Computed values

r²SCAN predicts that As$_{4}$Ga$_{5}$Sb (space group R3m) (remark: without LO-TO splitting) has a maximum zone-center phonon frequency (no LO-TO splitting) of 271 cm⁻¹. HSE06 gives CaO$_{6}$SrTeZn (space group Cm) (remark: without LO-TO splitting) a maximum zone-center phonon frequency (no LO-TO splitting) of 760 cm⁻¹. PBEsol predicts that Ga2Al2PAs3 (space group Fmm2) (remark: without LO-TO splitting) has a maximum zone-center phonon frequency (no LO-TO splitting) of 411 cm⁻¹. r²SCAN gives C15 Co$_{2}$Nb (space group Fd$\bar{3}$m) (remark: without LO-TO splitting) a maximum zone-center phonon frequency (no LO-TO splitting) of 359 cm⁻¹. HSE06+D3(BJ) gives AuGaTe$_{2}$ (space group P1) (remark: without LO-TO splitting) a maximum zone-center phonon frequency (no LO-TO splitting) of 224 cm⁻¹. PBEsol gives cesium hexabromotungstate(V) (space group R$\bar{3}$m) (remark: without LO-TO splitting) a maximum zone-center phonon frequency (no LO-TO splitting) of 230 cm⁻¹. PET-MAD-S 1.6 (machine-learned potential) gives Cd$_{4}$HgSe$_{5}$ (space group R3m) (remark: without LO-TO splitting) a maximum zone-center phonon frequency (no LO-TO splitting) of 195 cm⁻¹. PET-OMat-S (machine-learned potential) predicts that NbAgCu4 (space group F-43m) (remark: without LO-TO splitting) has a maximum zone-center phonon frequency (no LO-TO splitting) of 345 cm⁻¹. PBEsol predicts that H$_{4}$IN (space group Imm2) (with the lattice vectors of NH$_{4}$At) (remark: without LO-TO splitting) has a maximum zone-center phonon frequency (no LO-TO splitting) of 3281 cm⁻¹. PBEsol gives Al$_{2}$In$_{2}$N$_{5}$Sc (space group R3m) (with the lattice vectors of In$_{2}$GaAl$_{2}$N$_{5}$) (remark: without LO-TO splitting) a maximum zone-center phonon frequency (no LO-TO splitting) of 832 cm⁻¹. r²SCAN gives CaSnZn (space group P6$_{3}$mc) (pressurized to 1.5 GPa) (remark: without LO-TO splitting) a maximum zone-center phonon frequency (no LO-TO splitting) of 232 cm⁻¹. PBEsol gives Ca$_{2}$CuGe$_{2}$Ni (space group P$\bar{4}$m2) (remark: without LO-TO splitting) a maximum zone-center phonon frequency (no LO-TO splitting) of 229 cm⁻¹. PBEsol predicts that Hg$_{5}$SSe$_{2}$Te$_{2}$ (space group R3m) (remark: without LO-TO splitting) has a maximum zone-center phonon frequency (no LO-TO splitting) of 244 cm⁻¹. HSE06 predicts that AlHfIr$_{2}$Y (space group I$\bar{4}$m2) (remark: without LO-TO splitting) has a maximum zone-center phonon frequency (no LO-TO splitting) of 334 cm⁻¹. HSE06 predicts that Cr$_{2}$In (space group I4/mmm) (remark: without LO-TO splitting) has a maximum zone-center phonon frequency (no LO-TO splitting) of 393 cm⁻¹. r²SCAN gives Ca$_{4}$O$_{5}$Sr (space group C2/m) (biaxially strained by +1.6% in the (001) plane) (remark: without LO-TO splitting) a maximum zone-center phonon frequency (no LO-TO splitting) of 474 cm⁻¹.